Relaxed structures from a DFT study of Ga at the coincidence interface of Cu(111) with bcc Ta(110)

They can include metastable forms and reference structures, such as a clean host or a free molecule. Learned potentials proposed many of the starting structures, and made any amorphous part.

A slab (Cu97GaTa40), relaxed in r2SCAN with the first 24 atoms held:
138
Lattice="7.5846 4.379 0 -2.5282 8.7579 0 0 0 34.55" pbc="T T F"
Ta 2.571 2.145 13.294
Ta 0.338 3.872 13.345
Ta 3.619 4.77 13.299
Ta 6.896 5.652 13.312
Ta 4.634 7.392 13.348
Ta -0.975 8.268 13.334
Ta 3.338 11.817 13.331
Ta 1.357 6.507 13.406
Ta 2.33 9.189 13.396
Ta 5.619 10.016 13.38
Cu 1.108 2.26 15.534
Cu 3.913 2.434 15.518
Cu 2.27 4.449 15.52
Cu 5.094 4.63 15.534
Cu 7.554 4.444 15.601
Cu 3.554 6.615 15.607
Cu 6.22 6.824 15.617
Cu 0.084 9.008 15.596
Cu -1.296 6.775 15.698
Cu 4.904 8.844 15.705
Cu 3.815 10.988 15.722
Cu -0.196 4.642 15.753
Cu 1.112 6.769 15.916
Cu 2.482 8.844 15.901
Ta 0.951 1.709 6.494
Ta 4.236 2.574 6.498
Ta 1.959 4.339 6.499
Ta 5.246 5.204 6.495
Ta -0.32 6.084 6.51
Ta 2.973 6.964 6.509
Ta 6.254 7.836 6.502
Ta 0.695 8.707 6.508
Ta 3.988 9.587 6.511
Ta 5 12.214 6.501
Ta 2.593 2.142 8.711
Ta 0.313 3.898 8.725
Ta 3.602 4.772 8.712
Ta 6.891 5.647 8.711
Ta 1.326 6.524 8.744
Ta 4.612 7.401 8.733
Ta -0.944 8.271 8.731
Ta 2.342 9.148 8.742
Ta 5.627 10.025 8.744
Ta 3.355 11.774 8.721
Ta 0.956 1.706 11.03
Ta 4.231 2.578 11.037
Ta 1.962 4.341 11.039
Ta 5.241 5.212 11.033
Ta -0.312 6.075 11.094
Ta 2.966 6.973 11.076
Ta 6.252 7.835 11.064
Ta 0.702 8.704 11.075
Ta 3.981 9.597 11.086
Ta 5.003 12.216 11.054
Cu 3.726 3.843 17.624
Cu -0.077 1.615 17.684
Cu 2.477 1.669 17.66
Cu 1.17 3.799 17.704
Cu 6.256 3.812 17.704
Cu 4.982 6 17.691
Cu -1.31 8.219 17.737
Cu 2.443 5.965 17.79
Cu 3.728 8.139 17.84
Cu 6.232 8.173 17.793
Cu 2.457 10.406 17.787
Cu 5.001 10.358 17.797
Cu -0.106 5.995 17.876
Cu 1.171 8.216 17.881
Cu 1.205 0.914 19.781
Cu -0.06 3.079 19.809
Cu 2.473 3.1 19.763
Cu 4.986 3.104 19.794
Cu 3.736 5.271 19.797
Cu 6.262 5.279 19.782
Cu 4.989 7.443 19.849
Cu 3.709 9.648 19.847
Cu 1.181 9.678 19.844
Cu 4.984 11.849 19.808
Cu -1.353 5.255 19.878
Cu 1.192 5.259 19.851
Cu 2.448 7.447 19.872
Cu -0.092 7.467 19.878
Cu 1.203 2.37 21.864
Cu 3.721 2.375 21.877
Cu -0.072 4.546 21.907
Cu 2.466 4.551 21.879
Cu 4.995 4.554 21.868
Cu 7.518 4.556 21.866
Cu -1.351 6.738 21.912
Cu 1.182 6.735 21.918
Cu 3.72 6.731 21.901
Cu 6.257 6.737 21.885
Cu -0.083 8.939 21.9
Cu 2.442 8.93 21.905
Cu 4.971 8.921 21.912
Cu 3.715 11.122 21.882
Cu -0.059 1.626 23.942
Cu 3.725 3.818 23.948
Cu 6.251 3.817 23.945
Cu 4.988 5.995 23.944
Cu 2.457 1.636 23.953
Cu 1.2 3.819 23.954
Cu -0.078 6.009 23.974
Cu 2.449 6 23.96
Cu -1.34 8.201 23.963
Cu 1.179 8.199 23.968
Cu 3.702 8.198 23.957
Cu 6.255 8.199 23.955
Cu 2.448 10.39 23.955
Cu 4.976 10.392 23.964
Cu 1.196 0.897 26.021
Cu -0.056 3.086 26.021
Cu 2.46 3.085 26.018
Cu 4.985 3.089 26.016
Cu -1.335 5.288 26.033
Cu 1.188 5.273 26.028
Cu 3.713 5.261 26.021
Cu 6.26 5.264 26.017
Cu -0.079 7.467 26.031
Cu 2.433 7.463 26.029
Ga 4.978 7.464 26.034
Cu 1.188 9.657 26.023
Cu 3.704 9.668 26.027
Cu 4.982 11.847 26.024
Cu 1.196 2.354 28.068
Cu 3.721 2.359 28.061
Cu -0.075 4.545 28.082
Cu 2.451 4.543 28.068
Cu 4.983 4.546 28.072
Cu 7.516 4.549 28.07
Cu -1.341 6.74 28.076
Cu 1.183 6.732 28.077
Cu 3.707 6.731 28.102
Cu 6.253 6.732 28.097
Cu -0.071 8.926 28.071
Cu 2.449 8.927 28.082
Cu 4.978 8.935 28.104
Cu 3.718 11.121 28.07
